First-principles data

Crystal, Theory, Remark, Sb_Rh–V_Rh pair migration barrier along [001] [eV], Sb_Rh–V_Rh pair migration barrier along [1-20] [eV], Antimony interstitial or interstitialcy migration barrier in the [001] direction [eV], Antimony interstitial or interstitialcy migration barrier in the [1-20] direction [eV]
antimony grain-boundary diffusion along the CSL Σ5 (210)[001] symmetric tilt boundary in face-centred cubic rhodium, RPBE, the same calculation in r2SCAN missed its lab check, 1.38, 1.92, 1.07, 1.57